Simulation summary

* trigonal ordered Cd0.75Zn0.25Se0.5Te0.5 (P3m1, no. 156), -4.5% uniaxial strain along [0001]: DFT-r2SCAN energy relative to the unstrained cell 12.16 meV/atom, uniaxial stress, positive in tension -2.693 GPa
* monoclinic SnVSe4 (P2/m, no. 10), -1.5% uniaxial strain along [010]: rVV10 (remark: doubtful) energy relative to the unstrained cell 0.686 meV/atom
* hexagonal ordered Ta0.5Nb0.5C (P-6m2, no. 187), +1% uniaxial strain along [11-20]: DFT-PBE (remark: doubtful) energy relative to the unstrained cell -0.504 meV/atom
* monoclinic ordered Ge0.125Si0.875 (Pm, no. 6), -1.2% uniaxial strain along [001]: Tersoff (force field) energy relative to the unstrained cell 1.287 meV/atom, uniaxial stress, positive in tension -1.679 GPa
* rhombohedral In2CTe (R3m, no. 160), +0.75% uniaxial strain along [0001]: SevenNet-l3i5 (machine-learned potential) energy relative to the unstrained cell 0.286 meV/atom, uniaxial stress, positive in tension 0.479 GPa
* Mg6SeTe5 (Cmmm), +1.6% biaxial strain in the (001) plane: MACE-MPA-0 (machine-learned potential) energy relative to the unstrained cell 2.819 meV/atom, mean in-plane stress, positive in tension 1.046 GPa
* orthorhombic VTaO5 (Pmn21, no. 31), -0.8% biaxial strain in the (010) plane: DFT-PBE energy relative to the unstrained cell 1.717 meV/atom, mean in-plane stress, positive in tension -2.599 GPa
* trigonal ordered InSb0.25As0.75 (P3m1, no. 156), +1.6% biaxial strain in the (0001) plane: TPSS energy relative to the unstrained cell 4.382 meV/atom, mean in-plane stress, positive in tension 1.465 GPa
* orthorhombic PdIrSi2 (Pmn21, no. 31), -3% biaxial strain in the (001) plane: PET-MAD-S 1.6 (machine-learned potential) energy relative to the unstrained cell 27.11 meV/atom, mean in-plane stress, positive in tension -10.53 GPa
* paramelaconite (Cu4O3), -4.5% biaxial strain in the (001) plane: PET-OMat-S (machine-learned potential) energy relative to the unstrained cell 16.67 meV/atom, mean in-plane stress, positive in tension -5.033 GPa
* FePtNi2 (Pmma), +2.4% uniaxial strain along [100]: PET-OMat-S (machine-learned potential) energy relative to the unstrained cell 5.163 meV/atom, uniaxial stress, positive in tension 5.203 GPa
* inverse trirutile Mn2TeO6 (P42/mnm, no. 136), -2% uniaxial strain along [110]: MACE-MPA-0 (machine-learned potential) energy relative to the unstrained cell 2.527 meV/atom, uniaxial stress, positive in tension -3.327 GPa
* In3GaN4 (P-43m), -0.75% biaxial strain in the (001) plane: GFN1-xTB (tight binding) energy relative to the unstrained cell 0.601 meV/atom, mean in-plane stress, positive in tension -0.825 GPa
* zinc blende AlAs, -3% biaxial strain in the (001) plane, other dimensions held: PBE+D3 energy relative to the unstrained cell 22.06 meV/atom, mean in-plane stress, positive in tension -5.323 GPa
* In3ScO6 (R3), -3% biaxial strain in the (0001) plane, other dimensions held: DFT-PBE (remark: doubtful) energy relative to the unstrained cell 32.44 meV/atom
* orthorhombic NbW2RuO8 (Cmmm, no. 65), +4.5% uniaxial strain along [001], other dimensions held: PET-OMAD-S (machine-learned potential) energy relative to the unstrained cell 24.63 meV/atom, uniaxial stress, positive in tension 14.97 GPa
* rhombohedral ordered AlP0.5As0.5 (R3m, no. 160), -2.4% biaxial strain in the (0001) plane: DFT-PBE energy relative to the unstrained cell 14.06 meV/atom, mean in-plane stress, positive in tension -4.362 GPa
* m-ZrLi2O3, +3% biaxial strain in the (001) plane, other dimensions held: DFT-PBE energy relative to the unstrained cell 12.25 meV/atom, mean in-plane stress, positive in tension 6.324 GPa
* cubic In6IrSi2O8 (Fm-3m, no. 225), -1.2% biaxial strain in the (001) plane: DFT-PBE energy relative to the unstrained cell 1.775 meV/atom, mean in-plane stress, positive in tension -1.332 GPa
* monoclinic CsH2SbO4 (P21, no. 4), -1.5% biaxial strain in the (001) plane: DFT-PBE energy relative to the unstrained cell 1.116 meV/atom, mean in-plane stress, positive in tension -0.551 GPa
* orthorhombic Cs3Cl2Br (Immm, no. 71), -3.6% uniaxial strain along [100], other dimensions held: PET-MAD-S 1.6 (machine-learned potential) energy relative to the unstrained cell 4.059 meV/atom, uniaxial stress, positive in tension -0.833 GPa
* tetragonal ordered Hf0.5Ti0.5N (P4/mmm, no. 123), +3% biaxial strain in the (001) plane: vdW-DF-cx (remark: doubtful) energy relative to the unstrained cell 34.54 meV/atom
* monoclinic ordered GeS0.2Se0.2Te0.6 (Cm, no. 8), +1% uniaxial strain along [010]: PET-OMat-S (machine-learned potential) energy relative to the unstrained cell 0.356 meV/atom, uniaxial stress, positive in tension 0.463 GPa
* orthorhombic Zn2MgO3 (Cmc21, no. 36), +3% biaxial strain in the (001) plane, other dimensions held: DFT-PBEsol energy relative to the unstrained cell 19.10 meV/atom, mean in-plane stress, positive in tension 8.360 GPa
* orthorhombic Hf2PbSrO6 (Pmm2, no. 25), -3% biaxial strain in the (001) plane: MACE-MPA-0 (machine-learned potential) energy relative to the unstrained cell 22.08 meV/atom, mean in-plane stress, positive in tension -7.316 GPa
* zinc blende BP, +1.5% biaxial strain in the (001) plane: GFN1-xTB (tight binding) energy relative to the unstrained cell 5.562 meV/atom, mean in-plane stress, positive in tension 4.858 GPa
* hexagonal Rh6B2Sn5 (P-62m, no. 189), +0.8% uniaxial strain along [11-20]: SevenNet-l3i5 (machine-learned potential) energy relative to the unstrained cell 0.344 meV/atom, uniaxial stress, positive in tension 0.813 GPa
* cubic HfSrO3, -1.6% uniaxial strain along [110]: SevenNet-0 (machine-learned potential) energy relative to the unstrained cell 2.576 meV/atom, uniaxial stress, positive in tension -3.612 GPa
* orthorhombic NiPtFeMn (Pmmm, no. 47), +1.5% uniaxial strain along [001]: MACE-MPA-0 (machine-learned potential) energy relative to the unstrained cell 1.059 meV/atom, uniaxial stress, positive in tension 1.697 GPa
* cubic AlSb (F-43m, no. 216), -0.8% biaxial strain in the (001) plane: DFT-PBE (remark: doubtful: it includes the strain energy of another functional's geometry) energy relative to the unstrained cell 3.569 meV/atom
* monoclinic ordered Hg0.25Zn0.75S0.75Te0.25 (Cm, no. 8), +1.5% uniaxial strain along [001]: MACE-MPA-0 (machine-learned potential) energy relative to the unstrained cell 0.776 meV/atom, uniaxial stress, positive in tension 0.687 GPa
* monoclinic NbTaO5 (C2/m, no. 12), -3.6% uniaxial strain along [010], other dimensions held: DFT-r2SCAN energy relative to the unstrained cell 35.36 meV/atom, uniaxial stress, positive in tension -20.64 GPa